Simulation summary

1. (110) tetragonal LuNbO$_{4}$ surface in #141, 7.6 Å thick layer: HSE06@PBE calculated direct gap E$_{g}$,dir 5.623 eV
2. monoclinic Ge$_{3}$Si$_{3}$N$_{8}$ in #5, neutral nitrogen vacancy defect (VN) (site 4 of 4), 28 atoms/cell: DFT-LDA (remark: doubtful: the moment doesn't fit the electron count, so bands are partly filled on this k-mesh) calculated largest eigenvalue gap in the neighborhood of the Fermi level 1.183 eV, calculated E$_{LUMO}$ − E$_{HOMO}$ 0.000 eV
3. trigonal InGa$_{3}$Se$_{2}$S$_{2}$ in #156, neutral selenium vacancy defect (VSe) (next to 3 In), 32 atoms/cell: HSE06@PBE calculated largest eigenvalue gap in the neighborhood of the Fermi level 1.187 eV, calculated E$_{LUMO}$ − E$_{HOMO}$ 1.187 eV
4. trigonal SnSi$_{5}$C$_{6}$ in #156, phosphorus substitutional on carbon (PC) (site 6 of 6), 1 out of 24: GGA-PBEsol substitution energy E$_{sub}$ 2.8 eV
5. trigonal MoSSe in #164, sheet, 1 layer thick: MACE-MPA-0+D3(BJ) (machine-learned potential) formation energy per atom -0.7 eV/atom
6. rhombohedral Au$_{5}$Sb in #155: LAK (remark: doubtful) DOS near E$_{F}$ (about ±0.4 eV) 0.277 states/eV per atom
7. PbTe in P63/mmc, (010) surface, 15.5 Å film: GGA-PBEsol EA 4.3 eV [expt.: PbTe (phase not stated): electron affinity = 4.6 eV (77 K)]
8. InGa3Al2Sb6 in P3m1: GGA-PBEsol a 4.385 Å, c-axis lattice parameter 21.52 Å
9. (11$\bar{2}$0) rhombohedral NaFeO$_{2}$ surface in #166, 8.6 Å thick layer: DFT-LDA DOS near E$_{F}$ (about ±0.2 eV) 0.562 states/eV per atom, largest local spin magnetic moment μ$_{spin}$ 2.486 Bohr magnetons
10. HfTi2N3 in P2/m: GGA-PBE DOS near E$_{F}$ (about ±0.4 eV) 0.418 states/eV per atom, G$_{Hill}$ 170.2 GPa, Hill-averaged Young's modulus 419.9 GPa, Poisson's ratio (Voigt–Reuss–Hill average) 0.233
11. (100) orthorhombic Th$_{2}$CoN$_{3}$ surface in #71, 7.0 Å thick layer: r2SCAN meta-GGA (remark: doubtful: it includes the strain energy of another functional's geometry) surface energy γ 2.0 J/m²
12. (010) monoclinic SiCO$_{4}$ surface in #9, 3.9 Å thick layer: PBE0@PBE calculated direct gap E$_{g}$,dir 8.808 eV
13. InGaAlSb3 in Imm2, (100) surface, 8.9 Å film: HSE06 hybrid DFT calculated band gap 1.2 eV
14. TiSi, (010) film, ca. 8 Å thick, outermost titanium exchanged for tantalum: GGA-PBEsol E$_{vac}$ − E$_{F}$ 4.0 eV
15. monoclinic TaSbNbVO$_{10}$ in #6: GGA-PBE (remark: doubtful: the cell and its end members may not have kept one structure) enthalpy of mixing ΔH$_{mix}$ from the Pm end members Ta$_{2}$NbVO$_{10}$ and Sb$_{2}$NbVO$_{10}$ 0.979 meV atom⁻¹
16. orthorhombic Re$_{2}$AlB$_{2}$ in #65: GGA-PBEsol DOS near E$_{F}$ (about ±0.4 eV) 0.313 states/eV per atom
17. 6R-CaSi$_{2}$, arsenic substitutional on silicon (AsSi) (site 2 of 2), 1 out of 16: GGA-PBEsol DOS near E$_{F}$ (about ±0.4 eV) 0.267 states/eV per atom
18. Al$_{3}$BN$_{4}$, sheet: SevenNet-l3i5 (machine-learned potential) average two-dimensional elastic modulus E$_{2D}$ 126.6 N/m
19. tetragonal Cs$_{2}$LiAgCl$_{4}$ in #99: PBE+D3(BJ) formation energy per atom -1.7 eV/atom
20. (010) orthorhombic WMoO$_{5}$ surface in #38, 7.5 Å thick layer: r2SCAN meta-GGA calculated band gap 0.0 eV
21. (110) CsCl-type CsI surface in #221, 9.6 Å thick layer: GGA-PBEsol EA 1.6 eV [expt.: CsI (Pm-3m): electron affinity = 0.1 eV]
22. B20 NiSi in P213, Au substituting for Ni, 25% Au: r2SCAN meta-GGA DOS near E$_{F}$ (about ±0.4 eV) 0.359 states/eV per atom
23. (100) orthorhombic HfWO$_{4}$ surface in #65, 6.8 Å thick layer: GGA-PBEsol E$_{vac}$ − E$_{F}$ 4.5 eV
24. monoclinic HfZrBr$_{8}$ in #3: DFT-LDA volume per atom 29 Å³/atom
25. (110) orthorhombic Au$_{2}$AgSn surface in #63, 10.2 Å thick layer: LDA (VWN) (remark: doubtful) DOS near E$_{F}$ (about ±0.2 eV) 0.300 states/eV per atom
26. rhombohedral Mg$_{4}$ZnO$_{5}$ in #166, lithium substitutional on magnesium (LiMg) (site 2 of 2), 1 out of 16: SevenNet-0 (machine-learned potential) substitution energy E$_{sub}$ 2.0 eV
27. 2H-SnS2 in P-3m1, sheet, 5 layers: r²SCAN+D3(BJ) E$_{vac}$ − E$_{VBM}$ 6.9 eV [expt.: SnS2 (P-3m1): ionisation energy = 6.44 eV (single crystal, 300 K, slight surface contamination, possible band bending, XPS)]
28. orthorhombic MoPt$_{2}$Si$_{3}$ in #26: GGA-PBEsol DOS near E$_{F}$ (about ±0.4 eV) 0.220 states/eV per atom
29. hexagonal MoN in #194, neutral nitrogen vacancy defect (VN), biaxially strained by -0.8% in the (0001) plane, supercell of 32 atoms, molybdenum-rich: DFT-LDA (remark: doubtful: it includes the strain energy of another functional's geometry) energy of formation 0.5 eV
30. hexagonal As$_{2}$Si$_{3}$O$_{9}$ in #176, sheet, 2-layer-thick film: PBE+D3(BJ) electron band mass 4.85 m₀
31. monoclinic Sn$_{2}$Ge$_{3}$ in #8, arsenic substitutional on germanium (AsGe) (site 6 of 6), 1 out of 18: PET-OMat-S (machine-learned potential) substitution energy E$_{sub}$ 0.0 eV
32. AlN, neutral aluminum vacancy defect (VAl), 36 atoms/cell: HSE06@PBE calculated largest eigenvalue gap in the neighborhood of the Fermi level 3.190 eV, calculated E$_{LUMO}$ − E$_{HOMO}$ 0.851 eV, net magnetic moment of the simulation cell (spin only) 3 Bohr magnetons, largest local spin magnetic moment μ$_{spin}$ 0.221 Bohr magnetons [expt.: undoped AlN (wurtzite, P63mc): band gap = 6.0 eV (300 K)]